First-principles data

AuAlS2 [C2/c], (001) surface, 14.6 Å film
functional: HSE06
VBM depth below vacuum: 6.08 eV

CaGa₄Ti₂ [I4/mmm]
functional: PBEsol+DMFT
largest long-lived d-shell local moment in the paramagnetic state: 0.336 μ_B
largest instantaneous d-shell moment m_inst: 1.678 μ_B
quasiparticle mass enhancement factor m*/m_b: 1.214

Be₂MgS₃ [Cc]
functional: PET-OMat-S (machine-learned potential)
average volume per atom: 17.0 Å³/atom

CsIO₆Sr₂ [R3]
functional: PBEsol
remark: doubtful
hole conductivity effective mass (directional harmonic mean): 4.170 mₑ

N₃TaZr (100) surface [Pnma], t_film = 11.4 Å
functional: EV93
VBM depth below vacuum: 4.89 eV

Ag₂AsS₄Tl [I222]
functional: PBEsol
formation energy from the elements: -0.15 eV atom⁻¹

CdCuMgO₆Zn₃ [P3]
functional: r²SCAN+D3(BJ)
net magnetic moment μ: 0.08 μ_B/atom

BaPt4B4 [I4/m], (001) surface, 3.5 Å film
functional: HSE06
electronic DOS in a window of about ±0.2 eV centered on the Fermi energy: 0.253 states/eV per atom

Al₃Co₂Nb [P4/mmm], Zn_Al (8-fold site), 1 in every 12 substituted
functional: r2SCAN
electronic DOS in a window of about ±0.4 eV centered on the Fermi energy: 0.452 states/eV per atom

C15 TaV2 [Fd-3m], Zn substituting for V, 1 in 16
functional: HSE06
remark: doubtful: it includes the strain energy of another functional's geometry
substitution energy: -0.04 eV

Cd₃S₃SeZn (010) surface [Cm], t_film = 4.1 Å
functional: SevenNet-l3i5+D3(BJ) (machine-learned potential)
specific surface energy: 0.43 J m-2

LaMnF5 [C2/c], Cr substituting for Mn, 1 in 4
functional: HSE06
remark: not the ground state
computed largest spacing between adjacent energy levels near the Fermi level: 3.685 eV
computed HOMO-LUMO energy gap ΔE_HL: 3.685 eV
net magnetic moment of the simulation cell (spin only): 19 μ_B
largest local magnetic moment (spin contribution): 4.411 μ_B

CoNi (100) surface [Pnma], t_film = 8.5 Å
functional: r2SCAN
specific surface energy: 2.39 J m-2

PdSi3P4 [I-42m], Ga substituting for Si (site 1 of 2), 1 in 12
functional: SCAN
computed largest spacing between adjacent energy levels near the Fermi level: 0.327 eV
computed HOMO-LUMO energy gap ΔE_HL: 0.000 eV

Pt₃S₃Se₇Sn₂ [P3m1], V_Se[0] (site 4 of 7), 45-atom host supercell
functional: rVV10
electronic DOS in a window of about ±0.4 eV centered on the Fermi energy: 0.239 states/eV per atom

Co₂Fe₂Ni (100) surface [I4mm], t_film = 6.1 Å
functional: HSE06
remark: doubtful: the run may have ended in a false, metastable or unconverged electronic or spin state
electronic DOS in a window of about ±0.2 eV centered on the Fermi energy: 0.268 states/eV per atom
spin polarization near E_F: -26.99 %
largest local magnetic moment (spin contribution): 3.259 μ_B